Calculated properties

formula & system & theory & remark & optical permittivity perpendicular to c & optical permittivity along c \\
\hline
wurtzite AlN with Sc on 50% of the cation sites & (0001) film at -2% biaxial strain, one quasi-random Al24Sc24N48 cell & r²SCAN+rVV10 & this method missed its lab check & 5.29 & 5.58 \\
wurtzite GaN co-doped with Zn (16.7% of cation sites) and Nb (8.33% of cation sites) & unstressed, disorder represented by a single Ga$_{36}$Zn$_8$Nb$_4$N$_{48}$ quasirandom cell & r2SCAN & the same calculation in r2SCAN+rVV10 missed its lab check & 5.94 & 6.16 \\
wurtzite-structure Al$_{0.75}$Sc$_{0.25}$N with 6.25% cation-site occupancy by silicon and 2.08% charge-compensating metal-site vacancies & (0001) growth plane, +1% biaxial strain, disorder represented by a single quasi-random Al$_{32}$Sc$_{12}$Si$_3$N$_{48}$ supercell & LDA & the same calculation in r2SCAN+rVV10 missed its lab check & 5.18 & 5.46 \\
wurtzite Al$_{0.67}$Sc$_{0.33}$N doped with 16.7% La on the cation sites & (0001) growth plane, +3% biaxial strain, disorder represented by a single quasi-random Al$_{24}$Sc$_{16}$La$_8$N$_{48}$ supercell & r2SCAN & the same calculation in r2SCAN+rVV10 missed its lab check & 5.80 & 5.99 \\
wurtzite GaN co-doped with Ca (4.17% of cation sites) and Si (4.17% of cation sites) & unstressed, disorder represented by a single Ga$_{44}$Ca$_2$Si$_2$N$_{48}$ quasirandom cell & r²SCAN+rVV10 & this method missed its lab check & 5.37 & 5.52 \\
wurtzite GaN doped with 8.33% La on the cation sites & (0001) growth plane, -3% biaxial strain, disorder represented by a single quasi-random Ga$_{44}$La$_4$N$_{48}$ supercell & r²SCAN+rVV10 & this method missed its lab check & 5.65 & 6.04 \\
wurtzite AlN doped with 16.7% Lu on the cation sites & (0001) growth plane, -3% biaxial strain, disorder represented by a single quasi-random Al$_{40}$Lu$_8$N$_{48}$ supercell & LDA & the same calculation in r2SCAN+rVV10 missed its lab check & 4.98 & 5.18 \\
wurtzite AlN with Zn on 12.5% of the cation sites and Sn on 12.5% of the cation sites & stress-free, one quasi-random Al36Zn6Sn6N48 cell & PBEsol & the same calculation in r2SCAN+rVV10 missed its lab check & 5.25 & 5.59 \\
wurtzite GaN with In on 16.7% of the cation sites & (0001) film at -2% biaxial strain, one quasi-random Ga40In8N48 cell & r²SCAN+rVV10 & this method missed its lab check & 5.57 & 5.92 \\
wurtzite AlN co-doped with Be (16.7% of cation sites) and Sn (16.7% of cation sites) & unstressed, disorder represented by a single Al$_{32}$Be$_8$Sn$_8$N$_{48}$ quasirandom cell & r²SCAN+rVV10 & this method missed its lab check & 4.79 & 5.01 \\
wurtzite AlN with Sc on 33.3% of the cation sites, with the dopants filling whole columns along c & stress-free, Al32Sc16N48 cell & HSE06 & the same calculation in r2SCAN+rVV10 missed its lab check & 4.75 & 4.92 \\
wurtzite AlN with Ga on 8.33% of the cation sites and La on 8.33% of the cation sites & stress-free, one quasi-random Al40Ga4La4N48 cell & LDA & the same calculation in r2SCAN+rVV10 missed its lab check & 5.18 & 5.28 \\
wurtzite GaN co-doped with Zn (25% of cation sites) and Nb (12.5% of cation sites) & unstressed, disorder represented by a single Ga$_{30}$Zn$_{12}$Nb$_6$N$_{48}$ quasirandom cell & LDA & the same calculation in r2SCAN+rVV10 missed its lab check & 6.82 & 7.32 \\
wurtzite AlN co-doped with Ca (4.17% of cation sites) and Ti (4.17% of cation sites) & unstressed, disorder represented by a single Al$_{44}$Ca$_2$Ti$_2$N$_{48}$ quasirandom cell & PBEsol & the same calculation in r2SCAN+rVV10 missed its lab check & 4.82 & 5.08 \\
wurtzite-structure GaN with 18.8% cation-site occupancy by germanium and 6.25% charge-compensating metal-site vacancies & unstressed, disorder represented by a single Ga$_{36}$Ge$_9$N$_{48}$ quasirandom cell & r²SCAN+rVV10 & this method missed its lab check & 5.36 & 5.50 \\
wurtzite GaN doped with 33.3% Sc on the cation sites & (0001) growth plane, +3% biaxial strain, disorder represented by a single quasi-random Ga$_{32}$Sc$_{16}$N$_{48}$ supercell & PBEsol & the same calculation in r2SCAN+rVV10 missed its lab check & 6.43 & 6.67 \\
wurtzite Al$_{0.75}$Sc$_{0.25}$N doped with 8.33% Y on the cation sites & unstressed, disorder represented by a single Al$_{32}$Sc$_{12}$Y$_4$N$_{48}$ quasirandom cell & PBEsol & the same calculation in r2SCAN+rVV10 missed its lab check & 5.49 & 5.74 \\
wurtzite AlN co-doped with Mg (16.7% of cation sites) and Ta (8.33% of cation sites) & (0001) growth plane, -1% biaxial strain, disorder represented by a single quasi-random Al$_{36}$Mg$_8$Ta$_4$N$_{48}$ supercell & r2SCAN & the same calculation in r2SCAN+rVV10 missed its lab check & 4.53 & 4.79 \\
wurtzite AlN doped with 16.7% Gd on the cation sites & (0001) growth plane, +1% biaxial strain, disorder represented by a single quasi-random Al$_{40}$Gd$_8$N$_{48}$ supercell & LDA & the same calculation in r2SCAN+rVV10 missed its lab check & 5.22 & 5.35 \\
wurtzite Al$_{0.75}$Sc$_{0.25}$N doped with Ca on 18.8% of cation sites and charge-compensated by vacancies on 6.25% of the N sites & unstressed, disorder represented by a single Al$_{27}$Sc$_{12}$Ca$_9$N$_{45}$ quasirandom cell & HSE06 & the same calculation in r2SCAN+rVV10 missed its lab check & 4.82 & 5.22 \\
wurtzite GaN doped with 8.33% Nd on the cation sites & unstressed, disorder represented by a single Ga$_{44}$Nd$_4$N$_{48}$ quasirandom cell & r2SCAN & the same calculation in r2SCAN+rVV10 missed its lab check & 5.75 & 5.87 \\
Mg/O co-substituted wurtzite AlN (2.08% of cation sites Mg, 2.08% of anion sites O) & unstressed, disorder represented by a single Al$_{47}$MgN$_{47}$O quasirandom cell & r2SCAN & the same calculation in r2SCAN+rVV10 missed its lab check & 4.15 & 4.34 \\
wurtzite AlN co-doped with Ca (8.33% of cation sites) and Si (8.33% of cation sites) & (0001) growth plane, +3% biaxial strain, disorder represented by a single quasi-random Al$_{40}$Ca$_4$Si$_4$N$_{48}$ supercell & r²SCAN+rVV10 & this method missed its lab check & 4.44 & 4.55 \\
wurtzite Al0.75Sc0.25N with Hf on 18.8% of the cation sites and compensating vacancies on 6.25% of the cation sites & stress-free, one quasi-random Al24Sc12Hf9N48 cell & r²SCAN+rVV10 & this method missed its lab check & 5.42 & 5.92 \\